DFT results

1. Cs2Ba4Ag2Au21 (C2/m, monoclinic): r2SCAN+rVV10 V/N 23.9 Å^3/atom
2. AgHg2AuSiSeS4 (P21, monoclinic): r2SCAN density 6.45 g cm⁻³, cohesive energy 2.93 eV per atom
3. In2IrO6 (P42/mnm, tetragonal): r2SCAN density 7.79 g cm⁻³, energy above the lowest-energy combination of other phases 62 meV atom⁻¹, cohesive energy 4.50 eV per atom
4. ZnGa2SnN4 (Pc, monoclinic): HSEsol magnetic moment 0.00 μ_B/atom
5. Ga3W2Se7 (P-6, hexagonal): the study of doping limits (r2SCAN+rVV10, against HSE06's band edges) p-type doping limit relative to the valence band maximum -0.76 eV
6. Ta2CSeS (P3m1, trigonal): r2SCAN+rVV10 formation energy -1.01 eV per atom
7. CuSc3O6 (R-3): r2SCAN formation energy -3.01 eV per atom
8. Mg2GeSiP4 (I-4, tetragonal): r2SCAN+rVV10 bulk modulus 76 GPa
9. Mg2InAl3Te4Se4 (P2, monoclinic): the study of doping limits (r2SCAN+rVV10, against HSE06's band edges) p-type doping limit relative to the valence band maximum 0.69 eV, n-type doping limit below the CBM 0.90 eV, lower of the n-type and p-type doping limits 0.69 eV
10. AgCd2AlSe4 (I-42m, tetragonal): HSE06 calculated band gap Eg 1.86 eV
11. Zr2WSi2 (P4/mbm): r2SCAN bulk modulus 181 GPa
12. WMoAs4Te4 (Pmma, orthorhombic): optB86b-vdW density 6.96 g cm⁻³, energy above the lowest-energy combination of other phases 40 meV atom⁻¹
13. Cs2C12Te3 (Pm, monoclinic): r2SCAN+rVV10 magnetic moment 0.00 μ_B/atom
14. Ba2LuHO3 (P4/nmm, tetragonal): r2SCAN+rVV10 density 6.52 g cm⁻³, energy above the lowest-energy combination of other phases -36 meV atom⁻¹, cohesive energy 5.63 eV per atom
15. holmium pentaphosphide (HoP5) (P21/m, monoclinic): r2SCAN (remark: 4f moments left out) magnetic moment 0.00 μ_B/atom
16. La7O7(O2)4 (Cm): r2SCAN V/N 15.7 Å^3/atom
17. (3-1-21)-oriented Zr6Ru6OsAl surface (R-3, rhombohedral): r2SCAN surface energy γ 2.55 J m-2
18. (001)-oriented Sr2Ca3O(O2)4 surface (C2/m, monoclinic): r2SCAN surface energy γ 0.45 J m-2
19. CoNi2 (P-3m1, trigonal): r2SCAN V/N 10.6 Å^3/atom
20. (010)-oriented La3YSi4O13 surface (P-1, triclinic): r2SCAN surface energy γ 0.89 J m-2
21. Al15GeTe8S16 (Cm, monoclinic): r2SCAN+rVV10 density 3.30 g cm⁻³, energy above the lowest-energy combination of other phases 40 meV atom⁻¹, cohesive energy 4.19 eV per atom
22. LiTa3Ru4 (I4/mmm), (112) surface: r2SCAN surface energy γ 2.92 J m-2
23. (33-1)-oriented Ag3PbZn2O6 surface (C2/m, monoclinic): r2SCAN workfunction 5.59 eV
24. Al6TeO12 (R-3, rhombohedral): r2SCAN magnetic moment 0.00 μ_B/atom